HfSb (Cmcm)
functional: r2SCAN
colour CIELAB (L*): 75
colour CIELAB (a*): 1
colour CIELAB (b*): 2
colour CIELAB (C*): 2

Ag1 Rh1 Sc2 (Fm-3m)
functional: r2SCAN
absorption of a small sphere in water (400 to 700 nm): 22 μm²/μm³
absorption of a small sphere in water (700 to 1350 nm): 8.8 μm²/μm³

Ac1 Ca1 P1 Te1 (R3m)
functional: HSE06
calculated band gap: 1.58 eV

Ag1 B2 Pt2 (I4/mmm)
functional: r2SCAN
calculated band gap: 0.00 eV

NaSr2GaP3 (C2/m)
functional: r2SCAN
nearest neighbours (P–P): 2.25 Å
nearest neighbours (Ga–P): 2.37 Å
nearest neighbours (Na–P): 2.72 Å
nearest neighbours (Sr–P): 3.02 Å

As1 Sn1 Y2 (Cmcm)
functional: r2SCAN+rVV10
states at the Fermi level per eV per atom of its element (Y 4d): 0.49
states at the Fermi level per eV per atom of its element (Sn 5s): 0.005
states at the Fermi level per eV per atom of its element (Sn 5p): 0.33
states at the Fermi level per eV per atom of its element (As 4s): 0.00
states at the Fermi level per eV per atom of its element (As 4p): 0.044

V2Ga3Al4 (C2/m)
functional: r2SCAN
absorption of a small sphere in water (400 to 700 nm): 7.6 μm²/μm³
absorption of a small sphere in water (700 to 1350 nm): 2.4 μm²/μm³

CaPt3Si2 (C2/m)
functional: r2SCAN
remark: metallic, and in good metals electrons carry most of the heat
bulk over shear modulus: 2.78
longitudinal sound speed: 4.40 km/s
transverse sound speed: 2.17 km/s
mean sound speed: 2.44 km/s
Debye temperature: 280 K
minimum lattice thermal conductivity: 0.73 W/(m K)

TaIrTe4 (Pmn21)
functional: r2SCAN+rVV10
electrons per atom (filled shells, Te 5p): 4.1
band centre from the Fermi level (filled shells, Te 5p): -3.58 eV

Hf3 Nb1 Zn8 (R3m)
functional: r2SCAN
electrons per atom (filled shells, Hf 5d): 3.6
band centre from the Fermi level (filled shells, Hf 5d): -1.83 eV
electrons per atom (filled shells, Nb 4d): 4.8
band centre from the Fermi level (filled shells, Nb 4d): -1.53 eV
electrons per atom (filled shells, Zn 3d): 9.9
band centre from the Fermi level (filled shells, Zn 3d): -7.47 eV

Cu5 Pd3 (Cmmm)
functional: r2SCAN
volume: 12.9 Å³/atom

Ag1 F7 In2 (R-3m)
functional: HSE06
calculated least direct gap: 2.72 eV
calculated band gap with spin-orbit coupling: 2.60 eV
calculated least direct gap with spin-orbit coupling: 2.60 eV

O4 Rh1 Sb1 (P21/c)
functional: r2SCAN
electron mass (along b): 0.78 m_e
electron mass (at 3° from [10−1]): 0.87 m_e
electron mass (at 4° from [101]): 1.7 m_e

Br6 Cs1 Sr1 Y1 (P-31c)
functional: r2SCAN+rVV10
nearest neighbours (Y–Br): 2.80 Å
nearest neighbours (Sr–Br): 3.03 Å
nearest neighbours (Cs–Br): 3.55 Å

Cs4 O5 Rb2 Zn2 (C2/m)
functional: r2SCAN
volume: 24.2 Å³/atom

Eu2In (Pnma)
functional: r2SCAN
states at the Fermi level: 1.43 per eV per atom